First-principles data

With r²SCAN+rVV10, we obtain for a single Fe adatom on Au(111) a d_min(adatom–Au) at the saddle point of the lowest-energy hopping path of 2.46 Å, an elevation above the unadsorbed surface's outermost atom at the activated state of the easiest hop of 1.72 Å, a QTAIM (Bader) charge at the saddle point of the lowest-barrier hop of 0.68 e and an absolute Hirshfeld spin moment of the adatom at the saddle point of the easiest hop of 3.48 μ_B.
With LAK on r²SCAN geometries, we obtain for Pmc21 MgZnO2 doped with 2.6×10^21 cm^-3 Si on Zn sites (12.5% substitution) (ordered alloy, periodic neutral dopants, undoped r2SCAN lattice parameters, site sym. m, w/o SOC) (remark: not checked against measurements; the host is distorted throughout the cell) a v_doped/v_undoped (conduction band velocity, supercell folding corrected, at the filling level for one electron per dopant) of 0.78, a spectral weight of the unfolded conduction band at the level corresponding to one electron per dopant of 63 %, a Si-projected weight of the conduction band at the EF expected for one electron per dopant of 2.7 % and a fraction of the conduction band on the replaced host atom prior to doping, at the filling level for one electron per dopant of 4.0 %.
With PBEsol ΔSCF on r²SCAN geometries, we obtain for a defect pair of a monovacancy and Sb at a substitutional site in diamond-cubic germanium (at the measured lattice, charge -3, atom: Sb with 6 Ge at 2.66 to 3.28 Å, part of the defect) (remark: such values missed their lab check, which had only other elements; one k-point can split like atoms by about 0.3 eV; less sure, as charge may have moved towards the hole) a Sb 3d core-level shift with respect to Sb_Ge in the +1 charge state of -1.26 eV.
Calculations on an O atom (bonded to 2 Ga and 2 Zn; 3.32 Å from the defect) at an O vacancy holding one H (charge -1; as H on metal; the missing O was bonded to 2 Ga and 1 Zn; nearest metals Zn at 1.8 Å, Ga at 1.9 Å, Ga at 2.1 Å, Zn at 2.7 Å and Ga at 3.4 Å) in amorphous oxide of Ga and Zn in the atomic ratio 1:2 with r2SCAN (remark: such values missed their lab check; a learned potential made the glass; metals trap two of the electrons, and in HSE06 such forms are almost never as stable as charge +1) yield a ¹⁷O QCC (C_Q) of -1.60 MHz and a quadrupolar asymmetry parameter ηQ of 0.42.
Calculations on an O atom (neighbours Zn at 1.93 Å (which has 3 O), Zn at 2.02 Å (4 O), In at 2.10 Å (5 O), In at 2.25 Å (6 O); 2.25 Å from the defect) at an O vacancy (charge +2; the missing O was bonded to 1 In and 3 Zn; nearest metals Zn at 1.9 Å, Zn at 2.1 Å, In at 2.6 Å, Zn at 2.9 Å and Ga at 3.3 Å) in amorphous InGaZnO4 quenched at 270 K/ps with LAK with a full core hole on r²SCAN geometries (remark: such values missed their lab check; a learned potential made the glass; includes a lasting rearrangement of the glass) yield a chemical shift of the O K absorption edge onset vs. the same atom with the defect absent of 0.30 eV and an O K-edge XAS spectral centroid relative to that of the same atom in the absence of the defect of 0.33 eV.
With harmonic transition-state theory on RPBE//rev-vdW-DF2, we obtain for the reaction Ti(CH3)Cl3* → Ti(CH3)Cl2* + Cl* on Al-terminated γ-TiAl(110) precovered with 8.8 Cl per nm² (cell cross-section 1.37 nm^2) (remark: the surface itself rearranges; counts from the reactant's rearranged layer; the top may be too high, as its layer is in a higher form than the reactant's; the search may have missed a lower arrangement of the layer; may include a further rebuilding of the surface; the layer is metastable; only an estimate, as no saddle converged; may be too fast, as any rise to the separated fragments isn't counted) a decadic logarithm of the reactive sticking coefficient at 300 °C in the absence of blocking by the layer of -50.2.
Calculations on a single adatom of Zr at a step of type A (square microfacet) on Pd(111) with RPBE (remark: the adatom is metastable, as it's lower once it enters or rearranges the surface; the slab's magnetism may be an artefact) yield an energy change for attachment to the step from the lower terrace, relative to the terrace site of -1.235 eV.
Calculations on Ge-N scission by OH⁻ at an oxidized Ge nitride surface (aqueous, cluster model GeF3-NHGe(OH)3) (3 extra explicit H2O, [etchant] = 1 M, associative alternative to the lowest pathway found) with r²SCAN-D4/SMD//B3LYP-D4 (remark: this method missed its lab check; rough, as a constrained structure stands in for a saddle) yield an overall free-energy barrier ΔG‡ (25 °C, largest climb from the reactants or any earlier minimum) of 28.0 kJ/mol.